amorphous hydrogenated silicon carbonitride (a-SiCN:H) containing 21 at.% hydrogen (Si46N32C26H28 model), reaction Si-H + HF → Si-F + H2 of one molecule with one Si-H bond, at one 1.49 Å bond picked as typical, with the attacked Si bonded to H at 1.49, N at 1.87, C at 1.88 and C at 1.98 Å, and the leaving H to 1 Si, at the transition state by r²SCAN+rVV10 (remark: the glass is a bond-switching model) -> magnitude of the imaginary frequency with all other glass atoms fixed 790 cm-1, interatomic distance from the attacked Si center to the leaving-group H 1.74 Å, distance of the molecule's fluorine atom from the attacked silicon atom 2.12 Å, r(F_mol···H_transferred) 1.22 Å, internuclear distance r between the leaving and transferred H atoms 0.94 Å
non-crystalline SiC hydrogenated to 42 at.% H (cell formula Si40C44H60), reaction Si-Si + H2 → Si-H + H-Si of one molecule with one Si-Si bond, at one 2.4 Å bond picked as typical, with the attacked Si bonded to 3 C and 1 Si, and the leaving Si to 1 H, 1 C and 2 Si at angles of 106°, 107° and 115° to the bond, at the transition state by r²SCAN+rVV10 (remark: the glass is a bond-switching model; other bonds change too; the highest of 2 saddles; a higher saddle may lie on the way) -> magnitude of the imaginary frequency with all other glass atoms fixed 717 cm-1, distance between the attacked and leaving Si atoms 2.90 Å, Si···H separation of the attacked centre and the guest molecule's attacking atom 1.97 Å, H(attacking)–H(transferred) distance 1.32 Å, distance between the leaving Si and the transferred H 2.66 Å
organosilicate glass (SiCOH) with two methyl groups to three Si (modelled as Si27C18O45H54), reaction Si-CH3 + H2S → Si-SH + CH4 of one molecule with one Si-CH3 bond, at one 1.84 Å bond picked for a low product, with the attacked Si bonded to 3 O and 1 C, and the leaving C to 3 H and 1 Si at angles of 110°, 111° and 111° to the bond, at the transition state by r²SCAN+rVV10 (remark: the glass is a bond-switching model) -> magnitude of the imaginary frequency with all other glass atoms fixed 622 cm-1, interatomic distance from the attacked Si center to the leaving-group C 2.14 Å, distance of the molecule's sulfur atom from the attacked silicon atom 2.51 Å, r(S_mol···H_transferred) 1.84 Å, distance between the leaving C and the transferred H 1.27 Å
amorphous hydrogenated silicon carbonitride (a-SiCN:H) containing 39 at.% hydrogen (Si36N22C28H54 model), reaction Si-H + HCl → Si-Cl + H2 of one molecule with one Si-H bond, at one 1.49 Å bond picked for a low transition state, with the attacked Si bonded to 1 H, 1 N and 2 C, and the leaving H to 1 Si, at the transition state by r²SCAN+rVV10 (remark: the glass is a bond-switching model) -> magnitude of the imaginary frequency with all other glass atoms fixed 478 cm-1, interatomic distance from the attacked Si center to the leaving-group H 1.89 Å, distance of the molecule's chlorine atom from the attacked silicon atom 3.03 Å, r(Cl_mol···H_transferred) 1.94 Å, internuclear distance r between the leaving and transferred H atoms 0.81 Å
amorphous SiO2 network, reaction Si-O + HBr → Si-Br + H-O of one molecule with one Si-O bond, at one 1.62 Å bond picked for a low product, with the attacked Si bonded to 4 O, and the leaving O to 2 Si at an angle of 143° to the bond, at the transition state by r²SCAN+rVV10 (remark: a learned potential made the glass) -> magnitude of the imaginary frequency with all other glass atoms fixed 108 cm-1, interatomic distance from the attacked Si center to the leaving-group O 1.87 Å, distance of the molecule's bromine atom from the attacked silicon atom 2.69 Å, r(Br_mol···H_transferred) 2.04 Å, distance between the leaving O and the transferred H 1.03 Å
Si30C10O55H30 model of organosilicate glass (SiCOH) with a methyl-to-silicon ratio of 1:3, reaction Si-CH3 + HCl → Si-Cl + CH4 of one molecule with one Si-CH3 bond, transition structure for one typical scissile bond (originally 1.84 Å), attack at Si bearing 3 O and 1 C, leaving-group C attached to 3 H and 1 Si at 107°, 113° and 114° to the intact bond by r²SCAN+rVV10 (remark: the glass is a bond-switching model) -> magnitude of the imaginary frequency with all other glass atoms fixed 240 cm-1, interatomic distance from the attacked Si center to the leaving-group C 2.15 Å, distance of the molecule's chlorine atom from the attacked silicon atom 2.59 Å, r(Cl_mol···H_transferred) 1.89 Å, distance between the leaving C and the transferred H 1.17 Å
SiBCN (amorphous, 8 at% H, model formula Si28B24N54C8H10), reaction B-N + H2 → B-H + H-N of one molecule with one B-N bond, at one 1.49 Å bond picked as typical, with the attacked B bonded to 2 N and 1 C, and the leaving N to 1 B and 2 Si at angles of 104° and 129° to the bond, at the transition state by r²SCAN+rVV10 (remark: the glass is a bond-switching model; other bonds change too) -> magnitude of the imaginary frequency with all other glass atoms fixed 1213 cm-1, interatomic distance from the attacked B center to the leaving-group N 1.82 Å, B···H separation of the attacked centre and the guest molecule's attacking atom 1.32 Å, H(attacking)–H(transferred) distance 1.04 Å, distance between the leaving N and the transferred H 1.34 Å